When one H2 molecule in a-Si$_2$N$_2$O (most favorable site in one cell, center to nearest glass atom 2.46 Å before insertion, shortest contact after insertion 2.21 Å for H–O, no thermal motion) is calculated with r2SCAN+rVV10 (remark: a learned potential made the glass), the guest harm. vib. freq. (highest, glass fixed) is 4330 cm-1, the ω$_{harm}$ of the guest (2nd highest mode, fixed host) is 580 cm-1, the 3rd highest harmonic frequency of the guest (host atoms fixed) is 520 cm-1, the 4th highest harmonic frequency from the guest-only partial Hessian is 450 cm-1, the 5th highest harmonic frequency from the guest-only partial Hessian is 340 cm-1 and the 6th highest harmonic frequency from the guest-only partial Hessian is 200 cm-1. We ran RPBE on interstitial H at the metastable form of the coincidence interface of Si-terminated NiSi2(111) with N-terminated TiN(111) (solute coverage 1 atom per 0.88 nm², 7:12 coincidence cell, 10.9° rotation, TiN strained -2.8% and -2.8%) (remark: the same calculation in r2SCAN missed its lab check; an idealized interface, with no sites tried inside the TiN; the clean interface may be only metastable; the conductor would break within itself first; the fracture surfaces are metastable) and found that its Rice-Wang ΔW$_{sep}$ per solute, solute retained on the cleaved NiSi$_2$ surface (< 0 embrittling) is -0.26 eV. We ran HSE on chlorine interstitial defect in amorphous In-Ga-Zn oxide of metal composition In:Ga:Zn = 4:1:1 (at a site where it rests at charge -1 as a chloride ion, with Cl bonded to Zn at 2.31 Å, Zn at 2.52 Å, In at 2.63 Å, Fermi level at the conduction band minimum, against ½Cl2) (remark: a learned potential made the glass; not checked against measurements; one site in one model; includes a lasting rearrangement of the glass) and found that its formation energy of the defect in the -1 charge state is -0.86 eV. We ran HISS on Ir in an interstitial position (Ir$_\text{i}$) in sapphire (Al$_2$O$_3$) (total magnetic moment 1 μB for q = 0 and 0 μB for q = -1, metastable configuration at q = 0) (remark: one charge is never the lowest (negative U); such barriers missed their lab check, and real ones can be far lower) and found that its height of the crossing point above the initial-state minimum in the configuration coordinate diagram, electron capture at q = 0 is 1.24 eV, its nonradiative electron capture barrier in the Marcus approximation, charge state 0 before capture is 0.41 eV and its Marcus barrier height for hole trapping at the defect with charge -1 is 2.39 eV. We ran r2SCAN+rVV10 on a top Hf atom (originally bonded to already come out onto the surface, 6.3 Å from its site, and has 6 F) carrying 3 Cl (the surface has 3 F fewer) on fluorinated monoclinic HfO2(-111), with 18.3 F per nm² (in a rebuilt form of the surface, 1.31 nm² cell) (remark: the surface has many rebuilt forms, and lower ones may exist; the surface is metastable, as it has a lower form) and found that its Bader charge of the Hf atom is 2.60 e, its total Bader charge of the ligands is -1.81 e, its outward relaxation of the Hf atom is 0.01 Å, its length of the shortest bond between Hf and a surface atom is 2.17 Å and its number of bonds anchoring the hafnium atom to the surface that remain is 3. When the perovskite phase of BaTiO$_3$ ((110) film clamped to the lattice of SrRuO3, space group Amm2, pseudocubic axes a ≤ b) is calculated with GGA-PBEsol (remark: not checked against measurements), the cell parameter a is 3.976 Å, the b is 3.976 Å, the lattice constant c is 3.900 Å, the unit-cell volume per formula unit (V/Z) is 61.61 Å³, the average bond angle at the anions bridging octahedra is 173.3 deg and the maximum deviation from 90° of the angles between lattice vectors is 2.2 deg. When tricarbonyl(cycloheptatriene)molybdenum adsorbed on a full inhibitor layer of butylphosphonic acid (bound by BuPO3H2 → PC4H10O3* + ½ H2; 5.6 per nm²) on clean (100)-oriented TiN surface (in-plane cell area 1.78 nm²) is calculated with transition-state theory on optB88-vdW//r2SCAN+rVV10 (remark: not checked against measurements; with estimated vibrations), the log10 k$_{des}$ (k$_{des}$ in s⁻¹) for desorption of the intact molecule at 150 °C is 12.4. When an O vacancy with one H inside, in amorphous GaZnO (cation ratio Ga:Zn = 5:1) (charge: +1, H–Ga bonds: 1.67 Å and 1.69 Å, nearest O to H: 2.78 Å) is calculated with r²SCAN (remark: a learned potential made the glass; this method's wavenumbers just missed their lab check), the highest-frequency H vibrational mode (harmonic) is 1711 cm-1 and the Bader charge of H is -0.45 e.